{"formula": "La3CoGa3Sn2", "sg": "#189", "xc": "r2SCAN meta-GGA", "states at the Fermi level [per eV per atom]": 0.40}
{"formula": "GaHfSbO6", "sg": "#102", "xc": "r2SCAN meta-GGA", "mean Bader charge (Ga) [e]": 2.06, "mean Bader charge (Hf) [e]": 2.77, "mean Bader charge (Sb) [e]": 3.10, "mean Bader charge (O) [e]": -1.32}
{"formula": "MgZr4Pd", "sg": "P4/mmm", "xc": "r2SCAN meta-GGA", "colour CIELAB (L*)": 82, "colour CIELAB (a*)": 1, "colour CIELAB (b*)": 1, "colour CIELAB (C*)": 2}
{"formula": "TiV2Cr", "sg": "#71", "xc": "r2SCAN meta-GGA", "shear modulus [GPa]": 54.3, "Young's modulus [GPa]": 139, "Poisson ratio": 0.28, "density [g/cm³]": 5.94, "hydrostatic bulk modulus [GPa]": 102, "universal anisotropy index": 0.24}
{"formula": "Cu2Al2Te3S", "sg": "#5", "xc": "r2SCAN+rVV10", "electron effective mass [electron masses]": 0.26}
{"formula": "FeAsSe", "sg": "#31", "xc": "r2SCAN meta-GGA", "nearest neighbours (Fe–As) [Å]": 2.34, "nearest neighbours (Fe–Se) [Å]": 2.38}
{"formula": "RhIr5", "sg": "P4/mmm", "xc": "r2SCAN meta-GGA", "unscreened plasma energy of free electrons [eV]": 9.66, "least unscreened plasma energy over polarisations [eV]": 9.18, "plasmonic quality −ε1/ε2 at 633 nm": 0.64, "sunlight absorbed by an opaque piece [%]": 19, "daylight through a 10 nm film [%]": 9, "width of hyperbolic range [eV]": 0.00}
{"formula": "Li2Pb3Br8", "sg": "#12", "xc": "r2SCAN+rVV10", "hole mass (at 9° from [10−1]) [m_e]": 0.65, "hole mass (along b) [m_e]": 2.5, "hole mass (at 26° from [101]) [m_e]": 2.6}
{"formula": "CsPaAs2", "sg": "#166", "xc": "r2SCAN+rVV10 shifted to the HSE06 gap", "computed onset above band gap [eV]": 0.06, "onset of direct absorption at 10 per μm [eV]": 2.09, "direct absorption at 589 nm [per μm]": 15, "efficiency of an ideal solar cell 0.5 μm thick by direct absorption [%]": 22.9}
{"formula": "Ag3Zn8Ga2", "sg": "#166", "xc": "r2SCAN meta-GGA", "colour CIELAB (L*)": 90, "colour CIELAB (a*)": -1, "colour CIELAB (b*)": 1, "colour CIELAB (C*)": 1}
{"formula": "Ba2UO4", "sg": "#55", "xc": "r2SCAN+U shifted to the HSE06 gap", "refractive index at long wavelengths": 2.04, "electronic permittivity": 4.15, "refractive index at 589 nm": 2.13, "birefringence at long wavelengths": 0.101, "birefringence at 589 nm": 0.134, "onset of direct absorption at 1 per μm [eV]": 1.87}
{"formula": "NaTlNpCl6", "sg": "#163", "xc": "r2SCAN+U", "electrons per atom (filled shells, Tl 6s)": 2.0, "band centre from the valence band top (filled shells, Tl 6s) [eV]": -2.69, "electrons per atom (filled shells, Tl 6p)": 0.6, "electrons per atom (filled shells, Np 6d)": 2.1, "electrons per atom (filled shells, Np 5f)": 3.8, "band centre from the valence band top (filled shells, Np 5f) [eV]": -0.91}